First-principles data

formula; space group; system; functional; result
La2ZnPtO6; C2/m; Li substituting for Zn, 1 in 4; DFT-r2SCAN; "lattice constant a 9.738 Å; lattice constant b 5.541 Å; lattice constant c 5.677 Å; mean distance from the doped site to its 6 nearest neighbours 2.063 Å; change in volume per atom -0.720 %"
Cd2BaCs2Te4; P-1; selenium replacing tellurium (Se(Te)) (3-fold site), 1 in 12; DFT-r2SCAN; "lattice constant a 4.784 Å; lattice constant b 9.251 Å; lattice constant c 9.442 Å; mean distance from the doped site to its 3 nearest neighbours 2.779 Å; change in volume per atom -1.034 %"
Al4InPAs4; Imm2; -; DFT-r2SCAN; "lattice constant a 4.040 Å; lattice constant b 4.041 Å; lattice constant c 28.66 Å"
GaKPH; P3m1; arsenic replacing phosphorus (As(P)), 1 in 9; DFT-HSE06; "lattice constant a 3.941 Å; lattice constant c 6.053 Å; mean distance from the doped site to its 3 nearest neighbours 2.470 Å; change in volume per atom 0.771 %"
AlTlFr2F6; Fm-3m; germanium replacing aluminum (Ge(Al)), 14.3% Ge; DFT-r2SCAN; "lattice constant a 9.171 Å; mean distance from the doped site to its 6 nearest neighbours 1.985 Å; change in volume per atom 1.217 %"
SrB2S4; P2/m; -; DFT-HSE06; "lattice constant a 5.186 Å; lattice constant b 10.27 Å; lattice constant c 10.31 Å"
W3GeSi5; Fmm2; indium replacing silicon (In(Si)) (next to 1 Ge, 4 Si and 5 W), 1 in 15; DFT-r2SCAN; "lattice constant a 4.597 Å; lattice constant b 13.79 Å; lattice constant c 7.962 Å; mean distance from the doped site to its 10 nearest neighbours 2.718 Å; change in volume per atom 2.490 %"
CdPt5Si; P4/mmm; -; DFT-r2SCAN; "lattice constant a 3.947 Å; lattice constant c 7.127 Å; density 16.69 g/cm³; mean distance to the nearest neighbour 2.544 Å; mean distance from Cd to its 12 nearest neighbours 2.861 Å"
GaSc3N4; Pmmm; silicon replacing nitrogen (Si(N)) (site 4 of 5), 3.12% Si; DFT-r2SCAN; "lattice constant a 3.215 Å; lattice constant b 4.477 Å; lattice constant c 12.72 Å; mean distance from the doped site to its 6 nearest neighbours 2.464 Å; change in volume per atom 4.535 %"
Cu2Sc6O; P2_1/c; iron replacing copper (Fe(Cu)), 1 in 8; DFT-r2SCAN; "lattice constant a 6.016 Å; lattice constant b 6.227 Å; lattice constant c 10.54 Å; mean distance from the doped site to its 6 nearest neighbours 2.610 Å; change in volume per atom -0.376 %"
FeZnSn2O6; R3; -; DFT-r2SCAN; "lattice constant a 5.318 Å; lattice constant c 14.12 Å"
Sb3AsSe6; P2_1/m; -; HSE06+D3; "lattice constant a 11.84 Å; lattice constant b 3.898 Å; lattice constant c 12.51 Å; density 5.480 g/cm³; mean distance to the nearest neighbour 2.591 Å; β of the conventional cell 106.5 °"
Al2Ag5Au5; C2/m; -; DFT-r2SCAN; "lattice constant a 13.15 Å; lattice constant b 4.391 Å; lattice constant c 8.333 Å"
alpha-cadmium diphosphide; -; tin replacing phosphorus (Sn(P)) (site 2 of 2), 1 in 16; DFT-r2SCAN; "lattice constant a 10.05 Å; lattice constant b 5.468 Å; lattice constant c 5.269 Å; mean distance from the doped site to its 2 nearest neighbours 2.496 Å; change in volume per atom 3.164 %"
Zr3O; P6_322; bromine replacing oxygen (Br(O)), 1 in 6; DFT-r2SCAN; "lattice constant a 5.720 Å; lattice constant c 5.325 Å; mean distance from the doped site to its 6 nearest neighbours 2.580 Å; change in volume per atom 4.987 %"
VMoSe4; Pm; -; r²SCAN+D3(BJ); "lattice constant a 5.762 Å; lattice constant b 3.311 Å; lattice constant c 6.567 Å; density 6.420 g/cm³; mean distance to the nearest neighbour 2.485 Å; β of the conventional cell 107.2 °"
LaYO3; P-6m2; Ba substituting for La, 1 in 6; DFT-r2SCAN; "lattice constant a 6.204 Å; lattice constant c 3.167 Å; mean distance from the doped site to its 6 nearest neighbours 2.584 Å; change in volume per atom 2.085 %"
Sn3GeS4Se4; -; chlorine replacing sulfur (Cl(S)) (site 3 of 4) in a sheet, 1 in 12; DFT-r2SCAN; "lattice constant a 3.719 Å; lattice constant b 12.79 Å; height between the outermost atoms 3.337 Å; mean distance from the doped site to its 3 nearest neighbours 2.790 Å; change in area per atom 0.615 %"
rhombohedral perovskite lanthanum cobaltate; -; yttrium replacing lanthanum (Y(La)), 1 in 8; DFT-HSE06; "lattice constant a 5.385 Å; lattice constant c 12.88 Å; mean distance from the doped site to its 9 nearest neighbours 2.506 Å; change in volume per atom -0.878 %"
Ga8PAs7; I-42m; beryllium replacing gallium (Be(Ga)) (next to 3 As and 1 P), 1 in 16; DFT-r2SCAN; "lattice constant a 5.593 Å; lattice constant c 22.52 Å; mean distance from the doped site to its 4 nearest neighbours 2.274 Å; change in volume per atom -1.749 %"
NiCo8Fe; Pm; -; DFT-PBEsol; "lattice constant a 2.455 Å; lattice constant b 3.981 Å; lattice constant c 10.75 Å"
Al2CrNb3C2; P3m1; indium replacing aluminum (In(Al)) (15-fold site), 1 in 8; DFT-r2SCAN; "lattice constant a 3.066 Å; lattice constant c 13.62 Å; mean distance from the doped site to its 15 nearest neighbours 3.055 Å; change in volume per atom 1.221 %"
Hg2CdSSe2; Cm; tellurium replacing sulfur (Te(S)), 1 in 6; DFT-r2SCAN; "lattice constant a 7.489 Å; lattice constant b 12.96 Å; lattice constant c 7.078 Å; mean distance from the doped site to its 4 nearest neighbours 2.788 Å; change in volume per atom 1.862 %"
half-Heusler IrHfAs; F-43m; -; DFT-r2SCAN; "lattice constant a 6.092 Å; density 13.09 g/cm³; mean distance to the nearest neighbour 2.638 Å; mean distance from Ir to its 8 nearest neighbours 2.638 Å"
Y2Pt2Sn; P4/mbm; -; DFT-r2SCAN; "lattice constant a 7.733 Å; lattice constant c 3.668 Å; density 10.40 g/cm³; mean distance to the nearest neighbour 2.880 Å; shortest distance between two atoms 2.825 Å"
CsAcS2; R-3m; P substituting for S, 1 in 14; DFT-r2SCAN; "lattice constant a 4.500 Å; lattice constant c 24.31 Å; mean distance from the doped site to its 3 nearest neighbours 3.109 Å; change in volume per atom 0.673 %"
AlFeRu2; P4/mmm; -; DFT-PBEsol; "lattice constant a 4.154 Å; lattice constant c 2.956 Å"
ZnAg2Y3Mg3; P31m; -; DFT-r2SCAN; "lattice constant a 7.584 Å; lattice constant c 4.188 Å"
Al2ScN3; I-4m2; iron replacing aluminum (Fe(Al)), 1 in 10; DFT-r2SCAN; "lattice constant a 3.211 Å; lattice constant c 13.69 Å; mean distance from the doped site to its 4 nearest neighbours 1.979 Å; change in volume per atom 0.610 %"
TiHf3S2Se6; P3m1; antimony replacing selenium (Sb(Se)) (site 4 of 6), 1 in 18; r²SCAN+D3(BJ); "lattice constant a 3.668 Å; lattice constant c 24.38 Å; mean distance from the doped site to its 3 nearest neighbours 2.887 Å; change in volume per atom -0.096 %"
Al3CrLa2; P6_3/mmc; -; DFT-r2SCAN; "lattice constant a 5.842 Å; lattice constant c 9.148 Å"
AlNiPt2Co2; -; (010) film, about 7 Å thick (on the ordered crystal's own axes); DFT-PBEsol; "lattice constant a 5.220 Å; lattice constant b 8.251 Å; mean distance to the nearest neighbour 2.482 Å; height between the outermost atoms 5.562 Å"